We ran harmonic transition-state theory on r²SCAN+rVV10//rev-vdW-DF2 on bond cleavage in Ta(NH2)I5* yielding Ta(NH)I5* + H* on ε-TaN(10-11) terminated by N atoms (remark: the same calculation in rev-vdW-DF2 missed its lab check on barriers; may include the slab's own magnetism; a pose with a barely broken bond is lower; only an estimate, as no saddle converged) and found that its log10 of the backward rate constant in s⁻¹ (300 °C, per site at unit coverages) is 3.9.

We ran r²SCAN+rVV10 on HNMe2 adsorbed on bare β-Si3N4(10-10) (adsorbed as the whole molecule, 0.76 per square nanometre) (remark: a bond of the surface opens) and found that its shortest bond from adsorbate N to surface Si is 1.88 Å, its largest change in C-N bond length on adsorption is 0.047 Å and its largest change in C-H bond length on adsorption is -0.014 Å.